{"formula": "amorphous Ge9S50Se41", "xc": "DFT (r2SCAN)", "remark": "a learned potential made the glass", "static dielectric constant": 6.01}
{"formula": "glassy Ge12Si20S68", "xc": "a learned potential", "mass density [g/cm3]": 1.773, "total atomic number density [atoms/nm³]": 29.54, "⟨CN⟩": 2.655}
{"formula": "glassy Ag16Si26S58", "xc": "r2SCAN+rVV10", "remark": "a learned potential made the glass", "mass density [g/cm3]": 3.203, "Young's modulus [GPa]": 30.7, "CN_avg": 3.25, "mean bond length [Å]": 2.335, "formation energy relative to the pure elements [eV/atom]": -0.485}
{"formula": "amorphous Ge21Sb15Te45Se19", "xc": "r2SCAN+rVV10", "remark": "a learned potential made the glass", "mass density [g/cm3]": 5.269, "Young's modulus [GPa]": 20.5, "CN_avg": 2.64, "mean bond length [Å]": 2.659, "formation energy relative to the pure elements [eV/atom]": -0.0359}
{"formula": "glassy (ZnO)0.63(WO3)0.2(SiO2)0.17", "xc": "r2SCAN+rVV10", "remark": "a learned potential made the glass", "mass density [g/cm3]": 5.337, "Young's modulus [GPa]": 67.9, "average coordination number of the cations": 4.45, "mean bond length [Å]": 1.900, "formation energy relative to the pure elements [eV/atom]": -2.07}
{"formula": "glassy As5Se51S44", "xc": "r2SCAN+rVV10", "remark": "a learned potential made the glass", "mass density [g/cm3]": 3.309, "Young's modulus [GPa]": 10.6, "CN_avg": 2.05, "mean bond length [Å]": 2.240, "formation energy relative to the pure elements [eV/atom]": 0.0877}
{"formula": "glassy Mo48W12B40", "xc": "DFT (r2SCAN)", "remark": "a learned potential made the glass", "mass density [g/cm3]": 10.04, "CN_avg": 11.4, "mean bond length [Å]": 2.574, "formation energy relative to the pure elements [eV/atom]": -0.0712}
{"formula": "amorphous C32N28H20Si20 at 2.563 g/cm³", "xc": "r2SCAN+rVV10", "remark": "a learned potential made the glass", "Young's modulus [GPa]": 209, "CN_avg": 3.35, "mean bond length [Å]": 1.642, "formation energy relative to the pure elements [eV/atom]": -0.332, "hydrostatic pressure [GPa]": 3.1}